Within r²SCAN shifted to the HSE06 gap, CsKPbO3 in Cmcm is found to have a n∞ of 1.87, an ε_inf of 3.50, an index of refraction n for 589 nm light of 1.95, a double refraction at long wavelengths of 0.073, an optical birefringence at 589 nm of 0.092 and an absorption threshold for vertical transitions at α = 1 μm⁻¹ of 2.91 eV. Ca3CeTh2P6 in C2/m was studied in r²SCAN+rVV10 shifted to the HSE06 gap, where its n∞ equals 3.45, its ε_inf equals 11.9, its index of refraction n for 589 nm light equals 3.12, its double refraction at long wavelengths equals 0.270, its optical birefringence at 589 nm equals 0.060 and its absorption threshold for vertical transitions at α = 1 μm⁻¹ equals 1.41 eV.